{"formula": "interstitial O2 in a-InGaZnO4 (cooling rate 270 K/ps)", "case": "vs. gas-phase O2, Fermi level set to the CB edge, site by a void, relaxed structure for q = 0: triplet O2, zero metal coordination on each O", "xc": "HISS", "remark": "a learned potential made the glass; not checked against measurements, and a related check on crystals missed; without dispersion; one site in one model", "defect formation energy, q = 0 [eV]": 0.94, "defect formation energy, q = -1 [eV]": -0.54, "defect formation energy, q = -2 [eV]": -1.13}
{"formula": "amorphous In-Ga-Zn oxide (In:Ga:Zn = 5:1:6)", "case": "O atom (neighbours Zn at 1.97 Å (which has 4 O), Zn at 1.97 Å (4 O), In at 2.08 Å (5 O), Zn at 2.19 Å (5 O)), defect-free, quenched sample 2, 1 eV broadening, energy scale calibrated to ZnO's measured peak", "xc": "LAK with a full core hole on r²SCAN geometries", "remark": "such values missed their lab check; a learned potential made the glass", "E_onset (O K-edge, σ = 0.25 Mb) [eV]": 531.51, "centroid energy of the O K-edge absorption spectrum between 528 and 548 eV [eV]": 538.47, "location of the 1st of 4 maxima in the O K-edge absorption cross-section [eV]": 532.9, "photon energy of O K-edge absorption peak 2 of 4 [eV]": 537.4, "O K-edge XANES peak position (peak 3 of 4) [eV]": 542.1, "oxygen K-edge absorption peak energy (4th of 4 peaks) [eV]": 546.0}
{"formula": "clean (100) surface of germanium with p(2×2) ordering of buckled dimers", "case": "O atom (bonded to H and C, and to Ge of the surface) of intact adsorbed EtOH, surface concentration Γ = 0.78 nm⁻²", "xc": "r²SCAN ΔSCF on r²SCAN+rVV10 geometries", "remark": "not checked against measurements", "core-level O 1s binding-energy shift (relative to O bonded to H and C in gaseous EtOH) [eV]": 0.07, "initial-state part of the O 1s shift (relative to O bonded to H and C in gaseous EtOH) [eV]": 2.94, "final-state (screening) part of the O 1s shift (relative to O bonded to H and C in gaseous EtOH) [eV]": -2.87}
{"formula": "GaAs (F-43m) with C on 3.7% of the As sites (8.1×10²⁰ cm⁻³)", "case": "periodic array of neutral dopants, at the undoped r2SCAN lattice, no spin-orbit coupling", "xc": "HSE06 on r²SCAN geometries", "remark": "not checked against measurements", "doped-to-undoped band velocity ratio at the Fermi surface, corrected for supercell band folding": 0.98, "Fermi-surface spectral weight of the unfolded band [%]": 97, "fraction of the band's weight on carbon at the Fermi surface [%]": 1.7, "projected weight of the undoped band on the atom to be replaced, at the Fermi surface [%]": 2.7}
{"formula": "bare (001) surface of the monoclinic polymorph of WO3", "case": "ordered monolayer of the phosphonic acid C12H24F3O3P (R-PO(OH)2 → RPO3H* + H*, R = 12,12,12-trifluorododecyl, H* on a surface anion), 1.84 molecules per square nanometre, with 1 in the computational cell", "xc": "optB88-vdW on rev-vdW-DF2 geometries", "remark": "this kind of calculation missed its lab check; such changes were mostly too negative; protons moved, so the layer isn't quite the equation's product", "vacuum level shift ΔE_vac on coating, excluding band bending [eV]": -0.97}
{"formula": "amorphous Al2O3 with 7.2×10¹⁴ OH/cm²", "case": "reaction [C2H5O]* + MoCl5 → Cl* + [C2H5O]MoCl4 at a full inhibitor layer of ethanol (bound by EtOH + OH* → C2H5O* + H2O; 5.4 per nm²), less one molecule per cell,, 1.11 nm² periodic slab model", "xc": "r²SCAN+rVV10", "remark": "not checked against measurements; one patch of a glass that a learned potential made; the slab has a lower form", "reaction energy from the separated reactants to the separated products [eV]": 0.24}
{"formula": "the reaction Al(CH3CH(CH2)CH3)I2* → Al(CH3CH(CH2)CH3)I* + I* on Al-terminated Al3Ta(110)", "xc": "rev-vdW-DF2", "remark": "this method puts whole depositions too far uphill", "reaction energy with each species adsorbed separately [eV]": 0.25}
{"formula": "amorphous In-Ga-Zn oxide (In:Ga:Zn = 2:1:1)", "case": "O atom (bonded to 2 In and 1 Ga at 1.84 to 2.18 Å), defect-free, quenched sample 6", "xc": "LAK on r²SCAN geometries", "remark": "such values missed their lab check; a learned potential made the glass", "¹⁷O quadrupole coupling C_Q (eQV_zz/h) [MHz]": 5.03}
{"formula": "amorphous In-Ga-Zn oxide (In:Ga:Zn = 1:1:2)", "case": "O atom (neighbours Zn at 1.94 Å (which has 4 O), Zn at 1.97 Å (4 O), Zn at 1.99 Å (4 O), In at 2.25 Å (6 O)), defect-free, quenched sample 3, 1 eV broadening, energy scale calibrated to ZnO's measured peak", "xc": "r²SCAN with half a core hole", "remark": "such values missed their lab check; a learned potential made the glass", "E_onset (O K-edge, σ = 0.25 Mb) [eV]": 532.00, "centroid energy of the O K-edge absorption spectrum between 528 and 548 eV [eV]": 538.88, "location of the 1st of 3 maxima in the O K-edge absorption cross-section [eV]": 535.1, "photon energy of O K-edge absorption peak 2 of 3 [eV]": 537.4, "O K-edge XANES peak position (peak 3 of 3) [eV]": 545.4}
{"formula": "the reaction TaI5* + Si* → TaI4* + SiI* on Si-terminated TaSi2(10-12)", "xc": "r²SCAN+rVV10//rev-vdW-DF2", "remark": "this method puts whole depositions too far uphill", "reaction energy with each species adsorbed separately [eV]": -1.17}
{"formula": "single N atom on a pristine freestanding 1H-WS2 monolayer", "xc": "HSE06-D3(BJ) on r²SCAN+rVV10 geometries", "remark": "r2SCAN+rVV10 missed the one such barrier measured; bonds of the sheet break open; partly strain, at r2SCAN+rVV10's lattice constant", "transition-state energy ETS for penetration (isolated-atom reference) [eV]": 0.50, "energy relative to ½ N2 (at the transition state for passing through) [eV]": 5.37}
{"formula": "bare RuAl(110)", "case": "C atom (bonded to H and 2 C, and to Ru of the surface; one of 2 alike) of intact adsorbed pyrrole, coverage 1.00 per nm²", "xc": "r²SCAN+rVV10", "r(C-H) [Å]": 1.08, "shortest C–C bond length [Å]": 1.43, "max. C-C bond distance [Å]": 1.48, "C–Ru bond length to the surface [Å]": 2.20, "height h above the top non-H atom of the adsorbate-free slab [Å]": 2.2}
{"formula": "ZnO (P63mc) with Ga on 2.08% of the Zn sites (8.8×10²⁰ cm⁻³)", "case": "periodic array of neutral dopants, at the undoped r2SCAN lattice, no spin-orbit coupling", "xc": "HSE06 on r²SCAN geometries", "remark": "not checked against measurements", "εF − εc [eV]": 1.034}
{"formula": "IrF6(a) → IrF5(a) + F(a) on the Ir(211) facet", "xc": "rev-vdW-DF2", "remark": "this method puts whole depositions too far uphill", "reaction energy with each species adsorbed separately [eV]": -1.56}
{"formula": "hydroxylated w-ZnO(0001) with 5.6 bridging OH nm⁻²", "case": "inhibitor layer of aniline (bound by aniline + OH* → C6H6N* + H2O), lateral cell area 1.44 nm², 0.7 molecules per square nanometre", "xc": "r²SCAN+rVV10", "average N-Zn bond length to the surface [Å]": 1.96, "mean Bader charge summed over the atoms of a molecule's largest adsorbed fragment [e]": -0.69, "change in cell dipole moment relative to the uninhibited surface, positive with the positive end outward [e Å]": -0.49}
{"formula": "the reaction Ti(NH3)Br3* → Ti(HBr)(NH2)Br2* on N/Ti-terminated TiN(100)", "xc": "RPBE//rev-vdW-DF2", "remark": "this method puts whole depositions too far uphill", "reaction energy with each species adsorbed separately [eV]": 1.28}